DFT results

LDA predicts that Au1 P1 Sr1 (space group I$\bar{4}$m2) (remark: doubtful: it includes the strain energy of another functional's geometry) has a formation energy per atom of -0.9 eV atom⁻¹.

LDA predicts that Ge1 Si3 Sn2 (space group P2$_1$) (remark: doubtful: it includes the strain energy of another functional's geometry) has a formation energy per atom of 0.2 eV atom⁻¹.

PBEsol predicts that TaMo (space group Pmmm) has a formation energy per atom of -0.2 eV atom⁻¹.

HSE06 predicts that CePd2Al2In6 (space group C2/m) (remark: doubtful: it includes the strain energy of another functional's geometry) has a formation energy per atom of -0.6 eV atom⁻¹.

LDA predicts that ordered Ag$_4$In$_{0.5}$Ga$_{0.5}$SnSb$_2$ (space group Fmm2) (remark: doubtful: it includes the strain energy of another functional's geometry) has a formation energy per atom of 0.1 eV atom⁻¹.

PET-OMAD-S (machine-learned potential) predicts that Au1 Pt5 V4 (space group P4/mmm) has a formation energy per atom of -0.5 eV atom⁻¹.

HSE06 gives Al4 Hf1 Ti2 (space group I4/mmm) (remark: doubtful: it includes the strain energy of another functional's geometry) a formation energy per atom of -0.4 eV atom⁻¹.

BEEF-vdW gives Ga2 Ge1 Sn1 Y3 (space group Cm) a formation energy per atom of -0.7 eV atom⁻¹.

r2SCAN+SOC gives Ge1 Sc6 Te5 (space group C2/m) (remark: doubtful: it includes the strain energy of another functional's geometry) a formation energy per atom of -1.3 eV atom⁻¹.

HSE06 predicts that ordered IrRhZnAl$_{0.75}$In$_{0.25}$ (space group P$\bar{4}$2m) has a formation energy per atom of -0.8 eV atom⁻¹.

HSE06 predicts that As2 Pt2 Sr1 (space group P2$_1$/c) (remark: doubtful: it includes the strain energy of another functional's geometry) has a formation energy per atom of -0.9 eV atom⁻¹.

PBEsol predicts that ordered Mg$_{0.75}$Zn$_{0.25}$HfN$_2$ (space group C2) (remark: doubtful: it relaxed to a cell whose proportions differ from the given one's by over 8%) has a formation energy per atom of -1.3 eV atom⁻¹.